Task: estimate the HSE result for ScCuSe2 (C2/m).
Answer: mean distance from Cu to its 5 nearest neighbours 2.508 Å